Au1 O1 S1 Y1 [P222$_{1}$] | r2SCAN meta-GGA | electron effective mass: 1.00 m_e
Rb3 S4 V1 [Pnma] | r2SCAN+rVV10 | electron effective mass: 3.00 m_e
C$_{13}$H$_{21}$ClO$_{4}$ [P$\bar{1}$] | r2SCAN+rVV10 | electron effective mass: 11.00 m_e
C12H14I2N2 [P21/c] | r2SCAN+rVV10 | electron effective mass: 8.60 m_e
O1 Sb1 Se1 [C2] | r2SCAN+rVV10 | electron effective mass: 0.52 m_e
C$_{13}$H$_{10}$N$_{2}$O$_{4}$ [P$\bar{1}$] | r2SCAN+rVV10 | electron effective mass: 4.70 m_e
InTiSbO6 [P-31c] | r2SCAN meta-GGA | electron effective mass: 0.78 m_e
Ag1 Cd1 Cs1 F6 [Imma] | r2SCAN meta-GGA | electron effective mass: 1.70 m_e
Ba2 S6 Sc1 U1 [P2$_{1}$/c] | r2SCAN+rVV10 | electron effective mass: 4.00 m_e
B1 Bi3 O9 Te1 [P6$_{3}$] | r2SCAN meta-GGA | electron effective mass: 0.62 m_e
C$_{18}$H$_{18}$Cl$_{2}$O [P$\bar{1}$] | r2SCAN+rVV10 | electron effective mass: 3.50 m_e
F5 O7 V4 [P1] | r2SCAN+U | electron effective mass: 2.70 m_e
H1 Se1 Y1 [P$\bar{6}$m2] | r2SCAN meta-GGA | electron effective mass: 0.28 m_e
ordered Rb$_{0.5}$Na$_{0.5}$CaCl$_{3}$ [R3] | r2SCAN+rVV10 | electron effective mass: 0.46 m_e
Al1 Cu1 S4 Zn2 [I$\bar{4}$2m] | r2SCAN meta-GGA | electron effective mass: 0.23 m_e
LaSbTe [Pnma] | r2SCAN+rVV10 | electron effective mass: 0.53 m_e
AgCd2GaTe4 [I-42m] | r2SCAN+rVV10 | electron effective mass: 0.10 m_e
Sr3NiOs2O9 [P-3m1] | r2SCAN+U | electron effective mass: 10.00 m_e
Ce1 Cs2 Np2 S6 [C2/m] | r2SCAN+rVV10 | electron effective mass: 16.00 m_e
BaGe3Se4 [Pm] | r2SCAN+rVV10 | electron effective mass: 0.32 m_e
C$_{10}$H$_{9}$ClN$_{4}$S [P$\bar{1}$] | r2SCAN+rVV10 | electron effective mass: 6.80 m_e
C$_{3}$H$_{10}$N$_{2}$O$_{5}$ [Pna2$_{1}$] | r2SCAN+rVV10 | electron effective mass: 4.60 m_e
Mn5SnO12 [C2/m] | r2SCAN+U+rVV10 | electron effective mass: 1.40 m_e
Ca2 Cu1 S5 U1 [Cmc2$_{1}$] | r2SCAN meta-GGA | electron effective mass: 13.00 m_e
S4 Sn1 Tl2 U1 [P2/m] | r2SCAN+rVV10 | electron effective mass: 7.50 m_e
RbSrBiCl6 [P-31c] | r2SCAN+rVV10 | electron effective mass: 6.00 m_e
Li3TiV2O6 [P-1] | r2SCAN+U | electron effective mass: 2.10 m_e
ordered Cs$_{0.2}$Na$_{0.8}$Br [C2/m] | r2SCAN+rVV10 | electron effective mass: 0.37 m_e
ordered W$_{0.5}$Mo$_{0.5}$Se$_{2}$ [P$\bar{3}$m1] | r2SCAN+rVV10 | electron effective mass: 0.78 m_e
Cu1 F7 Rb4 [C2/m] | r2SCAN meta-GGA | electron effective mass: 3.40 m_e
Bi5 O9 Sr1 [P1] | r2SCAN+rVV10 | electron effective mass: 12.00 m_e
Sm3TaO7 [C2221] | r2SCAN meta-GGA | electron effective mass: 1.60 m_e